{"formula": "clean Mo(110) surface", "case": "surface Mo atom (bonded to 10 Mo, and to Al of the adsorbate; level with the adsorbate-free surface's top heavy atom) beside reacted AlMe2Cl (split into C2H6Al (on Mo) and Cl (on Mo)), coverage = 0.89/nm2", "xc": "r²SCAN on r²SCAN+rVV10 geometries", "remark": "other products may be lower", "net Bader charge of the molybdenum atom in the ground state [e]": -0.28, "Bader charge of Mo with the core hole (hole charge included) [e]": -0.75}